- Mn3Ni5 (Cmmm, #65): DFT-r2SCAN average Bader volume of Mn 10.6 Å³, average Bader volume of Ni 12.0 Å³
- SnS (Cmcm, #63): r2SCAN+rVV10 average Bader volume of Sn 30.5 Å³, average Bader volume of S 29.4 Å³
- C20H22CdN8O6 (P-1, #2): r2SCAN+rVV10 average Bader volume of Cd 14.8 Å³, average Bader volume of C 9.2 Å³, average Bader volume of O 16.7 Å³, average Bader volume of N 12.6 Å³, average Bader volume of H 6.1 Å³
- Hf(P2S6)2 (I41/a): DFT-r2SCAN average Bader volume of Hf 12.5 Å³, average Bader volume of P 10.6 Å³, average Bader volume of S 28.4 Å³
- C7H8ClNO3S (Cc): r2SCAN+rVV10 average Bader volume of C 10.2 Å³, average Bader volume of H 5.0 Å³, average Bader volume of O 15.9 Å³, average Bader volume of N 12.2 Å³, average Bader volume of S 4.8 Å³, average Bader volume of Cl 30.4 Å³
- NaPb2PuCl8 (P2/m, #10): r2SCAN+U average Bader volume of Na 9.8 Å³, average Bader volume of Pb 24.7 Å³, average Bader volume of Pu 20.8 Å³, average Bader volume of Cl 35.5 Å³
- Sc3NiPd2Sn3 (P-62m, #189): DFT-r2SCAN average Bader volume of Sc 11.4 Å³, average Bader volume of Ni 15.7 Å³, average Bader volume of Pd 24.3 Å³, average Bader volume of Sn 23.2 Å³
- MnNi6As (P4/mmm, #123): DFT-r2SCAN average Bader volume of Mn 10.0 Å³, average Bader volume of Ni 10.9 Å³, average Bader volume of As 14.1 Å³
- Nb3AsN (Cmcm, #63): DFT-r2SCAN average Bader volume of Nb 14.3 Å³, average Bader volume of As 19.7 Å³, average Bader volume of N 10.1 Å³
- Sr4Mg3Rh2 (C2/m, #12): DFT-r2SCAN average Bader volume of Sr 27.7 Å³, average Bader volume of Mg 23.0 Å³, average Bader volume of Rh 47.6 Å³
- K4La3NpTe8 (R-3m, #166): r2SCAN+rVV10 average Bader volume of K 22.6 Å³, average Bader volume of La 23.8 Å³, average Bader volume of Np 24.5 Å³, average Bader volume of Te 52.7 Å³
- Y2Cu3Zn4 (Fmmm, #69): DFT-r2SCAN average Bader volume of Y 15.6 Å³, average Bader volume of Cu 15.3 Å³, average Bader volume of Zn 17.9 Å³
- SrRhAs2 (Imm2, #44): DFT-r2SCAN average Bader volume of Sr 18.9 Å³, average Bader volume of Rh 18.2 Å³, average Bader volume of As 25.9 Å³
- Pt6In2B (Fm-3m, #225): DFT-r2SCAN average Bader volume of Pt 17.8 Å³, average Bader volume of In 13.8 Å³, average Bader volume of B 5.0 Å³
- Sr2LaIn2Sb4 (C2/m, #12): r2SCAN+rVV10 average Bader volume of Sr 22.0 Å³, average Bader volume of La 24.4 Å³, average Bader volume of In 25.5 Å³, average Bader volume of Sb 43.5 Å³
- C10H14Cu2I2N4Se2 (P2_1/c, #14): r2SCAN+rVV10 average Bader volume of Cu 14.9 Å³, average Bader volume of C 9.1 Å³, average Bader volume of N 10.7 Å³, average Bader volume of H 6.0 Å³, average Bader volume of Se 27.8 Å³, average Bader volume of I 46.8 Å³
- Dy2Co12P7 (P-6, #174): DFT-r2SCAN average Bader volume of Dy 13.9 Å³, average Bader volume of Co 10.3 Å³, average Bader volume of P 13.8 Å³
- Sr3As14 (P2_1/c, #14): r2SCAN+rVV10 average Bader volume of Sr 20.8 Å³, average Bader volume of As 27.2 Å³
- CaMg14Hf (P4/mmm, #123): DFT-r2SCAN average Bader volume of Ca 16.6 Å³, average Bader volume of Mg 19.8 Å³, average Bader volume of Hf 78.2 Å³
- C30H22N4O8 (P-1, #2): r2SCAN+rVV10 average Bader volume of C 9.4 Å³, average Bader volume of H 4.8 Å³, average Bader volume of O 17.5 Å³, average Bader volume of N 14.7 Å³
- V2Ni8Pd (P-1): DFT-r2SCAN average Bader volume of V 9.2 Å³, average Bader volume of Ni 11.3 Å³, average Bader volume of Pd 14.7 Å³
- Ti3V2Mo3 (Immm): DFT-r2SCAN average Bader volume of Ti 10.8 Å³, average Bader volume of V 13.2 Å³, average Bader volume of Mo 21.2 Å³
- SrGaSi (P-6m2): DFT-r2SCAN average Bader volume of Sr 20.0 Å³, average Bader volume of Ga 24.1 Å³, average Bader volume of Si 27.5 Å³
- K3Hg2Cl2F5 (I4/mmm): DFT-r2SCAN average Bader volume of K 21.2 Å³, average Bader volume of Hg 17.6 Å³, average Bader volume of Cl 35.8 Å³, average Bader volume of F 16.0 Å³